First-principles data

HfZr2SiC4 [P3m1]; HSE06; theoretical energy gap 1.39 eV
C6H8I4Hg2N2 [P-1], at 2 GPa; SCAN+rVV10; theoretical energy gap 1.98 eV
CoNiInSb [Pmma], -1.5% biaxial strain in the (100) plane; HSE06; theoretical energy gap 0.00 eV
Bi12HfO20 [I23], +2.4% biaxial strain in the (001) plane; HSE06; theoretical energy gap 3.41 eV
CaMn2O3 [Cmmm], on the lattice of CaCu2O3; LDA; theoretical energy gap 0.00 eV
double perovskite Ba2UZnO6; HSE06; theoretical energy gap 3.62 eV
FePtNi14 [Amm2], -2.25% biaxial strain in the (100) plane; PBEsol+DMFT; theoretical energy gap 0.00 eV
Pb8S5SeTe2 [P2/m]; r²SCAN; theoretical energy gap 0.50 eV
Ag2SbAsSe4 [Imma]; HSE06; theoretical energy gap 0.00 eV
Zr4SnC2Se [P-6m2]; HSE06; theoretical energy gap 0.00 eV
UPd2Ga2 [I4/mmm]; PBEsol; theoretical energy gap 0.00 eV
MgIn2SiN4 [I-42m], +2.4% biaxial strain in the (001) plane; HSE06; theoretical energy gap 2.34 eV